Calculated properties

When the etch step *Sn + *OH + HBr(g) → *Sn-Br + H2O(g) (HBr turning OH into H2O; once the site has reacted with 1 HBr) on bare SnO2 rutile (110) (computational cell spanning 1.29 nm² in the surface plane) is calculated with r2SCAN+rVV10 (remark: sensitive to the slab's thickness), the length of the new Sn-Br bond in the product is 2.53 Å.